Simulation summary

At the rev-vdW-DF2 with HSE06 band edges level, Pd(i) in zinc-blende Ge0.5Si0.5 (chemical potentials referenced to the elemental phases) (remark: a lower state may be missing; not checked against measurements) shows a midgap formation energy of 0.96 eV and a lowest-formation-energy charge state at midgap of 0.00 e.
At the r2SCAN+rVV10 with HSE06 band edges level, O(Te) in cubic ZnTe (chemical potentials referenced to the elemental phases) (remark: not checked against measurements) shows a midgap formation energy of -0.43 eV and a lowest-formation-energy charge state at midgap of 0.00 e.